DFT results

## Br2EuH2Yb in P4mm, #99
r²SCAN shifted to the HSE06 gap results
computed onset above band gap: 0.14 eV
onset of direct absorption at 10 per μm: 3.26 eV
direct absorption at 589 nm: 0.00 per μm
efficiency of an ideal solar cell 0.5 μm thick by direct absorption: 9.5 %